r²SCAN run on InGaZnO4 quenched into the amorphous state at 3 K ps⁻¹, Zn atom (bonded to 4 O; 2.81 Å from the defect) at interstitial H (charge -1; as a hydroxyl; nearest metals In at 2.5 Å, Zn at 2.6 Å, In at 2.6 Å, Ga at 2.8 Å and Zn at 2.8 Å) (remark: not checked against measurements; a learned potential made the glass; it may ionize in a larger cell; metals trap two of the electrons, and in HSE06 such forms are almost never as stable as charge +1; without the cell's charged background, about 0.2 eV higher per unit of positive charge; with the core hole its sign may differ) finished: initial-state Zn 1s core-level binding energy shift relative to the Zn average in the defect-free film = 0.42 eV, initial-state Zn 1s core-level shift (CLS) from the same atom's binding energy in the pristine structure = 0.12 eV
rev-vdW-DF2 run on W in place of one Si atom 0.4 Å below the Si-terminated TaSi2(10-12) surface (remark: this method missed its lab check on pure metals) finished: formation energy of substitutional W on the Si site (referenced to the elemental solids) = 2.84 eV, E_segr from a like site at 4.2 Å depth to this site (negative if exothermic) = 0.51 eV
binary-encounter-Bethe (BEB) theory on Hartree-Fock orbitals with an ωB97M-V threshold run on gaseous TaCl4(OPh), name: tetrachloro(phenoxo)tantalum (remark: not checked against measurements; Hartree-Fock's electronic state may differ from DFT's) finished: total ionization cross section at an incident electron energy of 70 eV = 28.0 Å², total ionization cross section at an incident electron energy of 100 eV = 27.4 Å², total ionization cross section at an incident electron energy of 200 eV = 21.9 Å², total ionization cross section at an incident electron energy of 500 eV = 12.9 Å², total ionization cross section at an incident electron energy of 1000 eV = 7.82 Å²
r2SCAN+rVV10 run on one Ca atom on free-standing monolayer h-BN with a divacancy, where it lands (remark: this method missed its lab check) finished: perpendicular distance from the mid-plane of the sheet = 1.57 Å
r2SCAN+rVV10 with PBEsol's Born charges and ε∞ run on perovskite-phase GdScO3, (001) film at +3% biaxial strain, space group Cc, pseudocubic axes a ≤ b, single domain at 0 K and fixed strain (remark: not checked against measurements) finished: lowest principal static k-value = 18.1, median eigenvalue of the static permittivity tensor εs = 19.8, largest principal component of the total (electronic + ionic) static dielectric tensor = 21.3
rev-vdW-DF2 run on interstitial fluorine just below the rhodium (111) surface, the most weakly bound atom of an adsorbed layer of 10.6 F atoms/nm² (6 per cell), with the others left on the surface, most stable site 2.15 to 4.3 Å deep (remark: metastable, as a structure with a displaced host atom lies lower) finished: wavenumber ν̃ of the lowest of three localised fluorine vibrations in a static lattice = 415 cm-1, second lowest of the three F normal-mode frequencies in a rigid host = 417 cm-1, largest of the three fluorine vibration frequencies in the rigid-lattice approximation = 552 cm-1
transition-state theory on rev-vdW-DF2//r2SCAN+rVV10 run on otherwise hydrogen-covered GaN(0001) surface, reaction GaCl(g) + NH2* → NH(GaHCl)* (insertion in a surface bond) at a surface Ga atom, H on three top atoms in four, a neighbouring Ga bears H, 1.05 nm² cell (remark: not checked against measurements; the surface rearranged as it relaxed) finished: log10 of the gas-surface reaction rate in s⁻¹ per free site at a reactant gas pressure of 1 Torr and 700 °C = -3.5, log10 of the gas-surface reaction rate in s⁻¹ per free site at a reactant gas pressure of 1 Torr and 900 °C = -2.4, log10 of the gas-surface reaction rate in s⁻¹ per free site at a reactant gas pressure of 1 Torr and 1100 °C = -1.6, lg(k/s⁻¹), adsorbed state → TS, at 700 °C = -0.9, lg(k/s⁻¹), adsorbed state → TS, at 900 °C = 1.5, lg(k/s⁻¹), adsorbed state → TS, at 1100 °C = 3.2
rev-vdW-DF2//r2SCAN+rVV10 run on TiN (100), bare, reaction MoF6 → MoF6* (between the inhibitors) at a full inhibitor layer of butanethiol (bound by BuSH → C4H9S* + ½ H2; 5.6 per nm²), less one molecule per cell,, 1.78 nm² cell (remark: not checked against measurements; the adsorbed precursor is ionized, so this holds only at about one per cell; the inhibitors move aside, over an unknown barrier; the reference layer relaxed to a lower form; the top may be a constrained point on the way into the layer) finished: activation barrier from the adsorbed state = 0.18 eV
r²SCAN run on amorphous-phase Ga2O3, O atom (bonded to 3 Ga; 3.30 Å from the defect) at an O vacancy (charge +2; the missing O was bonded to 3 Ga; nearest metals Ga at 1.9 Å, Ga at 2.0 Å, Ga at 2.1 Å, Ga at 2.7 Å and Ga at 2.9 Å) (remark: not checked against measurements; a learned potential made the glass; without the cell's charged background, about 0.2 eV higher per unit of positive charge; with the core hole its sign may differ) finished: initial-state O 1s core-level binding energy shift relative to the O average in the defect-free film = 0.59 eV, initial-state O 1s core-level shift (CLS) from the same atom's binding energy in the pristine structure = 0.10 eV
HSE06 run on monoclinic HfO2 (space group P21/c), Mn_Hf center, charge +2, spin 5/2, about C1 symmetry, nucleus: O with 1 Mn at 2.05 Å and 2 Hf at 2.29 to 2.39 Å, 2.05 Å from the atom with the most spin finished: smallest-magnitude principal value of the ¹⁷O hyperfine tensor = 11.5 MHz, ¹⁷O HFC principal value Aii (second largest in magnitude) = 15.5 MHz, ¹⁷O HFC principal value Aii (greatest in magnitude) = -61.5 MHz, core-polarisation term of the isotropic ¹⁷O HFCC = 22.2 MHz
DD-RSH-CAM run on beta-Si3N4, Pt_i center (remark: a lower state may be missing; a further charge may be stable; this method missed its lab check) finished: maximum stable charge state, q_max = 2 e, lower limit of the stable charge states = -2 e
r2SCAN+rVV10 run on θ-TaN(0001), with a full layer of NH in the places of the next N, H2 adsorbed, 0.89 nm² cell finished: nearest molecule-to-surface H-H distance = 2.27 Å, total Bader charge of the adsorbed molecule = 0.00 e
ωB97M-V//ωB97X-D3(BJ) run on ion-pair production in the gas phase (e + SiCl(NCO) → Si(NCO)⁺ + Cl⁻ + e) (remark: not checked against measurements) finished: 0 K thermochemical limit for the reaction = 7.67 eV
ωB97X-D3(BJ) run on the transition state of the gas-phase reaction Ru(chd)(CO)2 + B(OH)(OSiH3)2 → RuH(OB(OSiH3)2)(chd)(CO)2, singlet path; second reactant: a molecular model of boron's hydroxyl; surface modeled: silica; chd: 1,3-cyclohexadiene finished: imaginary-mode wavenumber (magnitude) = 1184 cm-1, Hirshfeld charge of the first reactant fragment = 0.29 e
r²SCAN run on tetragonal (P42/nmc) HfO2 with Y on 6.25% of the cation sites and Nb on 6.25% of the cation sites, clamped to the polar phase's (001) plane at -2% biaxial strain, in its own lowest orientation, one quasi-random Hf28Y2Nb2O64 cell (remark: not checked against measurements; the tetragonal cell is distorted, and is tetragonal only on average) finished: smallest of the three pseudocubic lattice parameters = 4.942 Å, median of the three pseudocubic lattice parameters = 5.152 Å, length of the longest pseudocubic cell edge = 5.281 Å
PBEsol + transition-state theory with r2SCAN vibrations run on Al-Nb compound Al3Nb (space group I4/mmm), Nb on Al's site paired with one Al vacancy, D022 structure (remark: the same calculation in r2SCAN missed its lab check on diffusion in compounds) finished: log₁₀ of the defect's own diffusivity parallel to c (cm²/s, not multiplied by defect concentration) at 300 °C = -15.8